r²SCAN with half a core hole gives an O atom (neighbours Ga at 1.88 Å (which has 5 O), In at 2.03 Å (4 O), In at 2.28 Å (6 O), In at 2.31 Å (6 O); 3.87 Å from the defect) at an O vacancy (charge +2; the missing O was bonded to 2 In and 1 Ga; nearest metals Ga at 2.0 Å, In at 2.0 Å, In at 2.5 Å, In at 3.4 Å and In at 3.4 Å) in amorphous In-Ga-O with In:Ga = 2:1 (1 eV line broadening, absolute energy scale set by the measured peak of ZnO) (remark: such values missed their lab check; a learned potential made the glass) a leading-edge position of the O K-edge XAS at σ_abs = 0.25 Mb of 531.57 eV, an O K-edge XAS intensity-weighted average energy (IWAE, 528–548 eV) of 538.87 eV, a location of the 1st of 3 maxima in the O K-edge absorption cross-section of 534.2 eV, an O K-edge XAS peak position (peak 2 of 3) of 538.2 eV and an O K-edge absorption peak energy (3rd of 3 peaks) of 541.7 eV.

r²SCAN with a full core hole predicts that an O atom (neighbours Zn at 1.88 Å (which has 4 O), Zn at 1.95 Å (4 O), Zn at 1.96 Å (4 O)) in amorphous In-Zn oxide (In:Zn = 1:3) (defect-free, quenched sample 5, 1 eV broadening, energy scale calibrated to ZnO's measured peak) (remark: such values missed their lab check; a learned potential made the glass) has a leading-edge position of the O K-edge XAS at σ_abs = 0.25 Mb of 531.51 eV, an O K-edge XAS intensity-weighted average energy (IWAE, 528–548 eV) of 538.40 eV, a location of the 1st of 3 maxima in the O K-edge absorption cross-section of 534.8 eV, an O K-edge XAS peak position (peak 2 of 3) of 539.6 eV and an O K-edge absorption peak energy (3rd of 3 peaks) of 543.2 eV.

LAK with a full core hole on r²SCAN geometries gives an O atom (neighbours Zn at 1.88 Å (which has 3 O), Ga at 1.94 Å (4 O), Zn at 2.13 Å (5 O), Zn at 2.15 Å (4 O); 2.12 Å from the defect) at an O vacancy (charge +2; the missing O was bonded to 4 Zn; nearest metals Zn at 1.9 Å, Zn at 2.0 Å, Zn at 2.3 Å, Zn at 2.4 Å and Ga at 2.9 Å) in amorphous Ga-Zn-O with Ga:Zn = 1:5 (1 eV line broadening, absolute energy scale set by the measured peak of ZnO) (remark: such values missed their lab check; a learned potential made the glass) a leading-edge position of the O K-edge XAS at σ_abs = 0.25 Mb of 532.02 eV, an O K-edge XAS intensity-weighted average energy (IWAE, 528–548 eV) of 538.39 eV, a location of the 1st of 2 maxima in the O K-edge absorption cross-section of 535.4 eV and an O K-edge XAS peak position (peak 2 of 2) of 542.2 eV.

LAK with a full core hole on r²SCAN geometries predicts that an O atom (neighbours Ga at 1.75 Å (which has 3 O), Zn at 1.89 Å (4 O), Zn at 1.91 Å (4 O); 3.47 Å from the defect) at an O vacancy (charge +2; the missing O was bonded to 2 Ga and 1 Zn; nearest metals Zn at 2.0 Å, Ga at 2.2 Å, Ga at 2.9 Å, Zn at 3.3 Å and Ga at 3.5 Å) in amorphous Ga-Zn-O with Ga:Zn = 1:1 (1 eV line broadening, absolute energy scale set by the measured peak of ZnO) (remark: such values missed their lab check; a learned potential made the glass) has a leading-edge position of the O K-edge XAS at σ_abs = 0.25 Mb of 531.25 eV, an O K-edge XAS intensity-weighted average energy (IWAE, 528–548 eV) of 538.61 eV, a location of the 1st of 4 maxima in the O K-edge absorption cross-section of 531.6 eV, an O K-edge XAS peak position (peak 2 of 4) of 533.7 eV, an O K-edge absorption peak energy (3rd of 4 peaks) of 536.2 eV and a photon energy of the 4th of 4 absorption maxima at the oxygen K edge of 542.3 eV.